gallium telluride (space group Fmm2) was studied in PET-MAD-S 1.6 (machine-learned potential) (remark: doubtful: it includes the strain energy of another functional's geometry), where its ΔH_f equals -0.45 eV atom⁻¹. As measured, GaTe (C2/m) has a formation enthalpy of -78.8 kJ/mol (298 K, calorimetry).
CdSr2S3 (space group Immm) was studied in PBEsol (remark: without LO-TO splitting), where its highest Γ-point phonon frequency equals 257 cm⁻¹.
In3Al4P4As3 (space group R3m) was studied in r²SCAN, where its calculated band gap E_g equals 1.25 eV.
Within PBEsol, Zn4AgAu3 (space group R-3m) (+3.38% shear deformation between [0001] and [11-20]) (remark: without LO-TO splitting) is found to have a highest Γ-point phonon frequency of 167 cm⁻¹.
ZnZr4C2Sb (space group P-6m2) was studied in MACE-MPA-0 (machine-learned potential), where its compression modulus equals 119 GPa.
Al4Sc3YGe4 (space group Cm) was studied in HSE06, where its calculated band gap E_g equals 0.00 eV.
Within PBEsol, Co2RhIr2 (space group Cmcm) is found to have an enthalpy of mixing ΔH_mix from the I4/mmm end members Rh3Co2 and Ir3Co2 of -8.821 meV per atom, a VRH Poisson's ratio of 0.249, a longitudinal acoustic velocity (polycrystalline average) of 5.830 km/s, a transverse wave speed c_T in a polycrystalline solid of 3.372 km/s and a Debye characteristic temperature from elastic data of 480.8 K.
Within SevenNet-l3i5 (machine-learned potential), BiHgAgF6 (space group P3) is found to have a compression modulus of 77 GPa.
Within HSE06+D3(BJ), P2Sb2S3 (space group R-3m) is found to have a D(E) averaged from about 0.2 eV below to about 0.2 eV above E_F of 0.165 states/eV per atom.
Within r²SCAN, GaInPAs (space group R3m) ((0001) biaxial strain, ε = -3%) (remark: without LO-TO splitting) is found to have a highest Γ-point phonon frequency of 370 cm⁻¹.
Bi2PdCaO6 (space group R3) was studied in r²SCAN (remark: without LO-TO splitting), where its highest Γ-point phonon frequency equals 640 cm⁻¹.
IrRu7 (space group Cmm2) was studied in PET-MAD-S 1.6 (machine-learned potential) (remark: without LO-TO splitting), where its highest Γ-point phonon frequency equals 229 cm⁻¹.
Au2Ru3OsSc6 (space group I4mm) was studied in PBEsol, where its longitudinal acoustic velocity (polycrystalline average) equals 4.962 km/s, its transverse wave speed c_T in a polycrystalline solid equals 2.621 km/s and its Debye characteristic temperature from elastic data equals 340.7 K.
Within r²SCAN, InLiNa2Br2Cl4 (space group P1) (-1.6% [100] uniaxial strain) is found to have an energy relative to the unstrained structure of 0.692 meV per atom and a uniaxial stress σ (positive in tension) of -0.524 GPa.
Within HSE03, Cu2HgSiSTeSe2 (space group Cm) is found to have an enthalpy of mixing ΔH_mix from the Cm end members Cu2HgSiSSe3 and Cu2HgSiSTe3 of 5.542 meV per atom.
Within PET-OMAD-S (machine-learned potential), Rb4CsI2Cl3 (space group Immm) is found to have a compression modulus of 12 GPa.